DFT results

Crystal	Symmetry	Theory	Re ε$_r$ at 633 nm wavelength	ε$_2$ at 633 nm
orthorhombic Ca$_2$Ag$_3$	Cmce	r²SCAN	-12	7.2
orthorhombic Ti$_5$Mo$_3$	Pmm2	r²SCAN	-1.0	25
tetragonal La$_2$Pd$_3$Zn$_4$In	P$\bar{4}$m2	r²SCAN	-7.8	12
Fe2Ir3	R-3m	r²SCAN	-16	30